We ran LDA on orthorhombic B₃AlNAs₂P in Amm2 (remark: doubtful: it includes the strain energy of another functional's geometry) and found that its energy of mixing ΔE_mix (reference states: B₃AlNP₃ and B₃AlNAs₃, both in space group Amm2) is 31.58 meV atom⁻¹.